{"compound": "amorphous Si3N4 with 4.3 NH2 and 4.3 NH per nm²", "system": "reaction NH2* + H2S → SH* + NH3 (surface group's replacement), lateral cell size 1.16 nm²", "method": "r2SCAN+rVV10", "remark": "one patch of a glass that a learned potential made", "Hirshfeld atomic charge q of the N reaction center at the transition state [e]": -0.14, "Hirshfeld atomic charge q of the S reaction center at the transition state [e]": -0.29, "Hirshfeld atomic charge q of the H reaction center at the transition state [e]": 0.12}